DFT results

1. NbIrP (space group P-62m): vdW-DF3-opt1 formation energy -0.77 eV atom⁻¹
2. MgSc2HfO6 (space group R3): MACE-MPA-0 (machine-learned potential) formation energy -3.50 eV atom⁻¹
3. Na2TlInBr4 (space group P2/m): DFT-PBEsol formation energy -1.22 eV atom⁻¹
4. IrNi2Ge4 (space group R-3m): DFT-PBEsol formation energy -0.28 eV atom⁻¹
5. CsBi2F7 (space group Cmmm): DFT-HSE06 formation energy -2.57 eV atom⁻¹
6. Sc2In2YN5 (space group R3m): DFT-PBEsol formation energy -1.09 eV atom⁻¹
7. Ca4AsBiO (space group I4mm): DFT-HSE06 (remark: doubtful: it includes the strain energy of another functional's geometry) formation energy -1.72 eV atom⁻¹
8. Hf2ZrLiN (space group P4/mmm): DFT (LDA) formation energy -0.74 eV atom⁻¹
9. LaRuNi (space group Imma): PET-OMat-S (machine-learned potential) formation energy -0.25 eV atom⁻¹
10. Sr2Ir2InSi (space group P4mm): DFT-r2SCAN formation energy -0.61 eV atom⁻¹
11. ZrMoTi2Si4 (space group Pm): r2SCAN+SOC formation energy -0.68 eV atom⁻¹
12. InGa3Al2P6 (space group P3m1): DFT-PBEsol formation energy -0.41 eV atom⁻¹
13. LaIrZn (space group P-6m2): DFT-HSE06 formation energy -0.58 eV atom⁻¹
14. ordered In2.5Al0.5N2As (space group P3m1): DFT-HSE06 formation energy 0.08 eV atom⁻¹
15. W2MoS6 (space group Cm): r2SCAN+rVV10 formation energy -1.02 eV atom⁻¹
16. Zr3Au6Fe2Co (space group C2/m): DFT (LDA) (remark: doubtful: it includes the strain energy of another functional's geometry) formation energy -0.26 eV atom⁻¹
17. Ti2TaWN2 (space group P4mm): r2SCAN+SOC formation energy -0.60 eV atom⁻¹
18. RbAu2PSe4 (space group I222): r2SCAN-L formation energy -0.41 eV atom⁻¹
19. RbGeP (space group R3m): WC (remark: doubtful: it includes the strain energy of another functional's geometry) formation energy -0.27 eV atom⁻¹
20. MgZr2Ge (space group P4/mmm): DFT-PBEsol formation energy -0.34 eV atom⁻¹
21. ordered Cd0.75Zn0.25Te (space group P-4m2): PET-MAD-S 1.6 (machine-learned potential) formation energy -0.58 eV atom⁻¹
22. BaRhIrSi2 (space group I-4m2): r2SCAN+rVV10+SOC formation energy -0.90 eV atom⁻¹
23. NbAu3 (space group P4/mmm): vdW-DF3-opt2 formation energy -0.13 eV atom⁻¹
24. CoCuPt8 (space group Cmmm): PET-OMat-S (machine-learned potential) formation energy -0.04 eV atom⁻¹
25. ordered Mg0.75Zn0.25Au (space group P4/mmm): DFT-HSE06 (remark: doubtful: it includes the strain energy of another functional's geometry) formation energy -0.51 eV atom⁻¹
26. Ca2RhAgN (space group P4/mmm): SG4 formation energy -0.51 eV atom⁻¹
27. YAgSe2 (space group P3m1): SCAN+rVV10 formation energy -1.37 eV atom⁻¹
28. NiCu2 (space group Cmcm): r2SCAN+rVV10 formation energy 0.05 eV atom⁻¹
29. TiNbAl4 (space group F-43m): OFR2 formation energy -0.34 eV atom⁻¹
30. K3Ag3AsP (space group R3m): DFT-r2SCAN formation energy -0.43 eV atom⁻¹
31. In4Al3As2Sb5 (space group R3m): OFR2 (remark: doubtful: it includes the strain energy of another functional's geometry) formation energy -0.21 eV atom⁻¹
32. LiThNSe (space group R-3m): r2SCAN+D4 formation energy -1.94 eV atom⁻¹